Calculated properties

compound, space group, system, method, remark, result
alpha-Al2O3, "R-3c, #167", "(Ca_Al–Ge_Al) defect complex, charge +1, spin 1/2, about C1 symmetry, nucleus: Ca with 6 O at 2.06 to 2.37 Å, part of the defect, 4.08 Å from the atom with the most spin", DD-PBE0 on HSE06 geometries, -, quadrupole coupling eQVzz/h of ⁴³Ca -5.44 MHz; net spin on the atom (in its Voronoi cell) 0.015 electrons
RhAl, Pm-3m, Br migration by the interstitial mechanism, r2SCAN meta-GGA, "not checked against measurements; the small cell strains the interstitial, raising its energy; the small cell strains the saddle, raising its energy", migration barrier for diffusion in three dimensions (without zero-point energy) 0.70 eV; migration barrier for diffusion in three dimensions (with zero-point energy) 0.69 eV
amorphous In-Ga-Zn oxide (In:Ga:Zn = 1:4:1), -, "Ga atom (bonded to 4 O at 1.82 to 1.93 Å), defect-free, quenched sample 7", LAK on r2SCAN geometries, such values missed their lab check; a learned potential made the glass, quadrupole coupling C_Q of ⁷¹Ga 22.5 MHz
Rh monomer at a close-packed step on Ni(100), -, -, RPBE, -, energy at the step's foot relative to the terrace -0.365 eV
InGaZnO4 quenched into the amorphous state at 3 K ps⁻¹, -, "In atom (with a share of the trapped electrons; neighbours O at 2.09, 2.15, 2.29 and 2.33 Å; nearest metal In at 2.67 Å; 3.69 Å from the defect) at interstitial H (charge -1; as a hydroxyl; nearest metals Ga at 2.4 Å, Zn at 2.4 Å, In at 2.5 Å, In at 2.8 Å and Ga at 3.3 Å)", r2SCAN meta-GGA, "a learned potential made the glass; it may ionize in a larger cell; metals trap two of the electrons, and in HSE06 such forms are almost never as stable as charge +1; includes a lasting rearrangement of the glass", gain of s electrons in the atom's sphere (relative to the same atom without the defect) 0.15
CH3CH(CH3)OH(ads) → CH3C(CH3)OH(ads) + H(ads) on acetylacetonate-covered Rh(111) (1.9 ligands/nm²), -, "1.57 nm² cell, acac: acetylacetonate", harmonic transition-state theory on rev-vdW-DF2, "this method missed its lab check on clean surfaces' barriers; the barrier may be too high, as the path starts above the reactants' lowest state; any barrier to entering the layer is left out; may be too fast, as any rise to the separated fragments isn't counted", "log10 of the reaction probability per collision from the gas (300 °C, if the layer doesn't block it) -4.1"
CH3CH_ads on iridium (100), -, -, rev-vdW-DF2, this method missed its lab check, formation energy (against CH4(g) and H2(g)) 0.77 eV
Mo substituting for Ti at the coherent interface of C54 TiSi2(001) with O-terminated α-quartz SiO2(0001), -, "one solute atom per 0.59 nm², matched at 1:1 surface cells, rotated by 0.1°, SiO2 strained by -2.9% and -3.4%, with a the shortest axis and c the longest", RPBE, "the same calculation in r2SCAN missed its lab check; an idealized interface, with no sites tried inside the SiO2; the conductor would break within itself first; the fracture surfaces are metastable; the bare oxygen-rich face may have a lower form", Rice-Wang change in the work of separation per solute atom (negative if embrittling) (solute on the TiSi2 fracture surface) -0.19 eV
wurtzite ZnO co-doped with Na (8.33% of cation sites) and B (8.33% of cation sites), -, "cell and ions relaxed to zero stress, single Zn40Na4B4O48 SQS cell", GGA-PBEsol, not checked against measurements, electromechanical coupling kt² 9.2 %
"amorphous mixed oxide of indium, gallium and zinc in the atomic proportions 2:1:2", -, "O atom (bonded to 3 In and 1 Zn; 3.40 Å from the defect) at interstitial H (charge -1; as a hydroxyl; nearest metals In at 2.6 Å, Zn at 2.6 Å, Zn at 2.6 Å, In at 2.7 Å and In at 2.8 Å)", r2SCAN meta-GGA, "not checked against measurements; a learned potential made the glass; it may ionize in a larger cell; metals trap two of the electrons, and in HSE06 such forms are almost never as stable as charge +1; without the cell's charged background, about 0.2 eV higher per unit of positive charge; with the core hole its sign may differ", initial-state O 1s binding-energy shift (relative to its element's mean in the defect-free film) 0.27 eV; initial-state O 1s binding-energy shift (relative to the same atom without the defect) 0.04 eV
a 4-atom Pd cluster on Ag(111), -, lowest heaped or upright form, r2SCAN+rVV10, -, shortest Pd-Pd distance within the cluster 2.59 Å; shortest distance to a surface Ag atom 2.67 Å; net Bader charge on the cluster -0.35 e; net Hirshfeld spin moment on the cluster 0.6 μB; adhesion energy against the free cluster frozen in this shape (positive if bound) 5.67 eV
"rearranged form of amorphous HfO2 with F, then modified (added HF: 0.8 per nm²)", -, "recoil ejection of H from the surface, kick along the outward normal to the H atom, which has 1 H-O bond to the surface and lies 2.64 Å below the highest atom, 1.19 nm² cell at 0 K, one trajectory after a recoil of 7.959 eV", r2SCAN molecular dynamics, a learned potential made the glass, force pulling the H back (at 1.39 fs) 1.56 eV/Å; force pulling the H back (at 2.85 fs) 4.48 eV/Å; force pulling the H back (at 4.53 fs) 4.27 eV/Å; force pulling the H back (at 6.55 fs) 2.24 eV/Å; force pulling the H back (at 9.23 fs) 1.07 eV/Å; force pulling the H back (at 12.5 fs) 0.82 eV/Å
amorphous indium zinc oxide with an atomic In:Zn ratio of 1:3, -, "Zn atom (bonded to 4 O; 3.66 Å from the defect) at interstitial H (charge +1; as a hydroxyl; nearest metals Zn at 2.2 Å, Zn at 2.3 Å, Zn at 2.5 Å, Zn at 2.7 Å and Zn at 2.7 Å)", r2SCAN meta-GGA, such values missed their lab check; a learned potential made the glass, quadrupole coupling C_Q of ⁶⁷Zn 23.0 MHz; field-gradient asymmetry η 0.65
bare m-WO3(001), -, "reaction HfCl4 → HfCl3* + Cl* (dissociative adsorption), A = 1.08 nm² per surface cell", HSE06-D3(BJ)//r2SCAN+rVV10, r2SCAN+rVV10 missed its lab check on barriers; the saddle may be that of another motion, activation barrier (largest rise from a minimum to a saddle) 0.69 eV; transition-state energy (relative to the separated reactants) -0.81 eV; reverse barrier (largest rise from a minimum to a saddle) 0.06 eV; overall barrier (largest rise from any state to a later one) 0.69 eV
reaction of WH3(O)F with H2 to form WH4(O) and HF in the gas phase, -, -, collision-limit rate theory on ωB97M-V//ωB97X-D3(BJ), "this method missed its lab check on rates; no saddle was found, and the real rate may be far lower", "log10 of an upper bound on the rate constant in cm³ molecule⁻¹ s⁻¹ (100 °C, high-pressure limit) -33.9; log10 of an upper bound on the rate constant in cm³ molecule⁻¹ s⁻¹ (200 °C, high-pressure limit) -28.4; log10 of an upper bound on the rate constant in cm³ molecule⁻¹ s⁻¹ (300 °C, high-pressure limit) -24.8; log10 of an upper bound on the rate constant in cm³ molecule⁻¹ s⁻¹ (400 °C, high-pressure limit) -22.2"
extra Ti atom in OSG (SiCOH) with a methyl group on every Si, -, E_F = (E_VBM + E_CBM)/2, PBEsol on r2SCAN geometries, not checked against measurements; the glass is a bond-switching model; a higher charge may be more stable; no lower charge was tried; this method may prefer other sites, most stable charge state 0.00 e